Computed values

trigonal CaSiSeO6 in P312, no. 149 by RPA@r2SCAN -> formation energy from the elements -2.16 eV/atom
cubic PtFr2F6 in Fm-3m, no. 225 by DFT-HSE06 -> calculated E_g 5.00 eV
orthorhombic VSnF5 in Immm, no. 71, magnetic moments reversed on every other (110) plane by LDA+U -> maximum local spin moment 1.837 μ_B
hexagonal In3ScC3 in P6_3/mmc, no. 194, keeping the ScGa3C3 lattice by SCAN+rVV10 -> conduction-band effective mass 0.62 mₑ
rhombohedral GaRhV3Nb3 in R3, no. 146 by PET-OMat-S (machine-learned potential) -> compression modulus 174 GPa
CaInSbSe in R3m by SevenNet-l3i5 (machine-learned potential) (remark: without LO-TO splitting) -> highest phonon wavenumber at q = 0 (without LO–TO splitting) 190 cm^-1
monoclinic IrMn2O4 in P2/m, no. 10 by SCAN+rVV10 -> maximum local spin moment 4.476 μ_B
NbW5Mo6 in Immm by PET-OMat-S (machine-learned potential) -> lowest zone-centre optic mode frequency (negative when imaginary) 115.3 cm^-1